Calculated properties

Q: What does ωB97M-V without VV10//ωB97X-D3(BJ) give for gaseous In(allyl)Me (name: (allyl)(methyl)indium)?
A: The dipole moment is 0.80 D.

Task: estimate the r²SCAN+rVV10 result for the etch step (*Si)2(*SiH)SiF + HF(g) + HF(g) → (*Si)(*SiH)SiF2 + *SiH + HF(g) (HF breaking the Si-Si back bond, with a second HF as the proton's relay) on Si(100) 2×1 with both atoms of every dimer bearing one H (periodic surface cell, 1.18 nm² in area) (remark: not checked against measurements).
Answer: co-adsorption energy of both molecules before reaction (negative if bound) -0.79 eV, reaction energy (from the separated reactants to the separated products) -0.87 eV, reaction energy (from the separated reactants to the adsorbed products, before desorption) -1.17 eV and desorption energy of the gaseous product 0.30 eV

Q: What does RPBE//r²SCAN+rVV10 give for the ligand transfer F* + HCOOH → HCOO* + HF, which hands HCOO to a top Al atom (originally bonded to 3 O and 3 F) on fluorinated α-Al$_2$O$_3$(0001), θ(F) = 15.3 nm⁻² (periodic surface cell, 1.37 nm² in area) (remark: not checked against measurements)?
A: The adsorption energy before reaction (negative if bound) is 0.09 eV.

Q: What does DFT (r2SCAN) give for Nb at the bcc Mo Σ5 (210)[001] symmetric tilt GB (1 solute atom per 0.89 nm²) (remark: only its sign was checked against measurements)?
A: The Rice-Wang change in the work of separation per solute atom (negative if embrittling) (solute at its most stable site on either fracture surface) is 0.00 eV and the change in the work of separation per area (solute at its most stable site on either fracture surface) is 0.00 J/m².

Task: estimate the r²SCAN+rVV10 result for the reaction Mg* + NH3(g) → Mg(NH3)* at a top Mg atom (originally bonded to 5 Cl) on MgCl2(10-14) (1.56 nm² cell) (remark: not checked against measurements).
Answer: reaction energy of the ligand's uptake -1.15 eV

Q: What does r²SCAN+rVV10 give for tetragonal (P42/nmc) ZrO2 with La on 3.12% of the cation sites and Ta on 3.12% of the cation sites (stress-free, one quasi-random Zr30LaTaO64 cell) (remark: not checked against measurements)?
A: The Hill bulk modulus is 180 GPa and the Hill shear modulus is 59 GPa.

Q: What does r²SCAN+rVV10//rev-vdW-DF2 give for the reaction Al(hfac)I2* → Al(hfac)I* + I* on Al-terminated θ-CuAl2(001) (hfac: hexafluoroacetylacetonate) (remark: the same calculation in rev-vdW-DF2 missed its lab check; an adsorbate has partly split; an earlier saddle may be higher; the top lies below the separated reactants or products)?
A: The activation barrier from the adsorbed reactant is -0.09 eV.

Q: What does r²SCAN+rVV10 give for the reaction BH3(g) → BH2* + H* (dissociative adsorption) at the two atoms of one dimer (bare Ge and bare Ge) on otherwise H-terminated Si(001)-(2×1) (slab model with a 2.36 nm² lateral cell)?
A: The B-Ge distance at the transition state (a bond that the reaction forms) is 2.04 Å, the H-Ge distance at the transition state (a bond that the reaction forms) is 1.59 Å, the B-H distance at the transition state (a bond that the reaction breaks) is 1.80 Å and the lower bound on the transition state's imaginary frequency is 385 cm-1.

Task: estimate the PBEsol on rescaled r²SCAN geometries result for H at a vacancy trap on the C sublattice of TiC (Fm$\bar{3}$m) (H in 6-fold Ti coordination) (remark: not checked against measurements).
Answer: binding energy of interstitial H to the vacancy (positive if they attract, without zero-point energy) 1.88 eV and binding energy of interstitial H to the vacancy (positive if they attract, with zero-point energy from r2SCAN) 2.04 eV

Q: What does DFT (PBEsol) give for rutile-type TiO$_2$ with 2 substitutional Y on the Ti sublattice and 1 vacancy on the O sublattice per 8-formula-unit cell (lowest-energy configuration found, (110) film under +2% biaxial strain, space group Imm2, ideal rutile axes with a ≤ b) (remark: the same calculation in r2SCAN+rVV10 missed its lab check; for one orientation of the dopants; r2SCAN+rVV10 missed a lab check of how strain shifts anatase's soft mode; undoped rutile TiO2 comes out much too soft)?
A: The soft-mode frequency along a is 166 cm-1, the soft-mode frequency along b is 166 cm-1, the soft-mode frequency along c is 111 cm-1, the soft-mode share of the ionic permittivity along a is 0.78, the soft-mode share of the ionic permittivity along b is 0.78 and the soft-mode share of the ionic permittivity along c is 0.33.

Q: What does rev-vdW-DF2 give for the sublimation 1/2 Al2(C7H8NO)2(Me)4(s) → AlC9H14NO(g) (C7H8NO has SMILES CC([O-])c1ccccn1) (hypothetical molecular crystal isostructural with its gallium counterpart, space group P2/c, 2 formula units per primitive cell) (remark: this method missed its lab check on differences between like compounds; this functional's sublimation energies depend on the pseudopotentials)?
A: The static sublimation energy (no vibrations) is 146.5 kJ/mol and the sublimation enthalpy at 298 K (estimated as the static energy minus 2RT) is 141.5 kJ/mol.

Task: estimate the DFT (r2SCAN) result for an O atom (bonded to 1 Ga and 3 Zn; 2.76 Å from the defect) at an O vacancy holding one H (charge -1; as H on metal; the missing O was bonded to 1 In, 1 Ga and 1 Zn; nearest metals Ga at 1.6 Å, In at 2.2 Å, Zn at 2.9 Å, In at 3.3 Å and In at 3.5 Å) in amorphous multicomponent oxide with In, Ga and Zn cations in a mole ratio of 5:1:6 (remark: not checked against measurements; a learned potential made the glass; it may ionize in a larger cell; metals trap two of the electrons, and in HSE06 such forms are almost never as stable as charge +1; without the cell's charged background, about 0.2 eV higher per unit of positive charge; with the core hole its sign may differ).
Answer: initial-state O 1s binding-energy shift (relative to its element's mean in the defect-free film) 0.12 eV and initial-state O 1s binding-energy shift (relative to the same atom without the defect) -0.12 eV